DFT results

## O vacancy with 2 N in place of 2 O beside it near the interface of orthorhombic Hf0.5Zr0.5O2(100) on amorphous SiO2, 0.7 Å into the orthorhombic Hf0.5Zr0.5O2 from interface 1
HISS results
remark: one site in one model; involves a charge at which two N have bonded as N2 or its anion; the defect moves or rebonds away from this site; includes a wider rearrangement of the stack; the same calculation in HSE06 missed its lab check
position of the +4/+3 level above the valence-band top of orthorhombic Hf<sub>0.5</sub>Zr<sub>0.5</sub>O<sub>2</sub>: 2.96 eV
position of the +3/0 level above the valence-band top of orthorhombic Hf<sub>0.5</sub>Zr<sub>0.5</sub>O<sub>2</sub>: 3.99 eV

## H interstitial (H_i) near the interface, o-Hf<sub>0.5</sub>Zr<sub>0.5</sub>O<sub>2</sub>(100) on a-Al<sub>2</sub>O<sub>3</sub>, 0.1 Å into the amorphous Al2O3 from interface 1, bonded to 1 O at charge +1, bonded to 2 Al at charge -1
r2SCAN results
remark: one site in one model; a metastable level in HSE06; the H stays a proton, with its electrons on the stack's own atoms; the same calculation in HSE06 missed its lab check
position of the +1/0 level above the valence-band top of orthorhombic Hf<sub>0.5</sub>Zr<sub>0.5</sub>O<sub>2</sub>: 4.32 eV